Crystal	Symmetry	Method	Remark	Result
Pb2TiSnO6	P4/mmm	SevenNet-l3i5 (machine-learned potential)	-	C44 81.37 GPa
In4PAs3	P3m1	LDA	doubtful	C44 22.57 GPa; Poisson's ratio (Hill) 0.322; estimated Vickers hardness (empirical correlation) 3.777 GPa; longitudinal acoustic velocity (polycrystalline average) 4.157 km s⁻¹; polycrystalline shear wave velocity 2.131 km s⁻¹; θD from elastic constants 237.0 K